Calculated properties

## TiN [Fm-3m], H trapped at a vacancy of Ti, H coordinated by 1 N
r2SCAN meta-GGA results
closest H-N contact: 1.03 angstrom
H offset from the closest perfect-lattice Ti position (a vacancy): 1.05 angstrom

## TiAlN2 [I41/amd], H migration by the interstitial mechanism, at the highest saddle for diffusion within the (001) plane, H next to 1 N and 2 Ti
r2SCAN meta-GGA results
closest H-N contact: 1.34 angstrom
closest H-Ti contact: 1.69 angstrom
H offset from the nearest ideal N position: 1.20 angstrom
H jump distance: 0.88 angstrom